DFT results

- Ge₂Pb₃Sn (P3m1, #156): PET-OMat-S (machine-learned potential) arithmetic mean of the Voigt and Reuss shear moduli 7.71 GPa, Hill-averaged Young's modulus 21.32 GPa, elastic stiffness coefficient c11 34.38 GPa, elastic stiffness coefficient c12 21.03 GPa, elastic stiffness coefficient c13 32.51 GPa, elastic stiffness coefficient c33 61.06 GPa
- BaPd2Ga (R-3m): SevenNet-l3i5 (machine-learned potential) arithmetic mean of the Voigt and Reuss shear moduli 16.22 GPa, Hill-averaged Young's modulus 44.52 GPa, elastic stiffness coefficient c11 89.50 GPa, elastic stiffness coefficient c12 49.02 GPa, elastic stiffness coefficient c13 41.19 GPa, elastic stiffness coefficient c33 82.02 GPa
- BiSbSeTe₂ (P2/m, #10): rVV10 arithmetic mean of the Voigt and Reuss shear moduli 19.83 GPa, Hill-averaged Young's modulus 49.96 GPa, highest zone-center phonon frequency of the computed cell 156.7 cm^-1, enthalpy of mixing ΔH_mix from the R3̄m end members Sb₂SeTe₂ and Bi₂SeTe₂ 1.525 meV atom⁻¹, Poisson's ratio from the Hill-averaged bulk and shear moduli 0.260
- K2Li2PtO4 (C2/m): MACE-MPA-0 (machine-learned potential) arithmetic mean of the Voigt and Reuss shear moduli 31.38 GPa, Hill-averaged Young's modulus 81.00 GPa, Poisson's ratio from the Hill-averaged bulk and shear moduli 0.291, polycrystalline longitudinal sound velocity 4.567 km s⁻¹, vt (polycrystal) 2.480 km s⁻¹, Debye temperature from elastic wave velocities 353.1 K
- Cu2SnCl6 (R3): PET-OMAD-S+D3(BJ) (machine-learned potential) arithmetic mean of the Voigt and Reuss shear moduli 11.08 GPa, Hill-averaged Young's modulus 28.61 GPa, elastic stiffness coefficient c11 52.75 GPa, elastic stiffness coefficient c12 20.76 GPa, elastic stiffness coefficient c13 8.29 GPa, elastic stiffness coefficient c33 34.23 GPa
- BiLi₃S₄ (I4̄2m, #121): PET-MAD-S 1.6 (machine-learned potential) arithmetic mean of the Voigt and Reuss shear moduli 13.01 GPa, Hill-averaged Young's modulus 34.13 GPa, elastic stiffness coefficient c11 38.00 GPa, elastic stiffness coefficient c12 25.65 GPa, elastic stiffness coefficient c13 25.83 GPa, elastic stiffness coefficient c33 41.88 GPa
- AlBaSiSrZn₂ (P3m1, #156): PET-MAD-S 1.6 (machine-learned potential) arithmetic mean of the Voigt and Reuss shear moduli 23.93 GPa, Hill-averaged Young's modulus 60.51 GPa, elastic stiffness coefficient c11 80.05 GPa, elastic stiffness coefficient c12 31.94 GPa, elastic stiffness coefficient c13 29.21 GPa, elastic stiffness coefficient c33 53.06 GPa
- YRhInAl4 (P4/mmm): SevenNet-l3i5 (machine-learned potential) arithmetic mean of the Voigt and Reuss shear moduli 38.78 GPa, Hill-averaged Young's modulus 102.3 GPa, elastic stiffness coefficient c11 158.1 GPa, elastic stiffness coefficient c12 55.69 GPa, elastic stiffness coefficient c13 69.13 GPa, elastic stiffness coefficient c33 145.9 GPa
- GaTaTiW (F4̄3m, #216): DFT-PBEsol arithmetic mean of the Voigt and Reuss shear moduli 55.17 GPa, Hill-averaged Young's modulus 151.3 GPa, elastic stiffness coefficient c11 227.7 GPa, elastic stiffness coefficient c12 178.6 GPa, elastic stiffness coefficient c44 94.08 GPa, Poisson's ratio from the Hill-averaged bulk and shear moduli 0.371
- MoPd₂Ta (Cmmm, #65): PET-OMAD-S (machine-learned potential) arithmetic mean of the Voigt and Reuss shear moduli 113.6 GPa, Hill-averaged Young's modulus 295.7 GPa, Poisson's ratio from the Hill-averaged bulk and shear moduli 0.301, polycrystalline longitudinal sound velocity 5.461 km s⁻¹, vt (polycrystal) 2.913 km s⁻¹, Debye temperature from elastic wave velocities 391.3 K
- CoInNiSc (F4̄3m, #216): PET-OMat-S (machine-learned potential) arithmetic mean of the Voigt and Reuss shear moduli 55.09 GPa, Hill-averaged Young's modulus 142.5 GPa, elastic stiffness coefficient c11 159.1 GPa, elastic stiffness coefficient c12 92.44 GPa, elastic stiffness coefficient c44 77.15 GPa, Poisson's ratio from the Hill-averaged bulk and shear moduli 0.293
- AlPdRh₂ (P4/mmm, #123): MACE-MPA-0 (machine-learned potential) arithmetic mean of the Voigt and Reuss shear moduli 68.96 GPa, Hill-averaged Young's modulus 184.3 GPa, elastic stiffness coefficient c11 237.4 GPa, elastic stiffness coefficient c12 158.3 GPa, elastic stiffness coefficient c13 165.5 GPa, elastic stiffness coefficient c33 234.5 GPa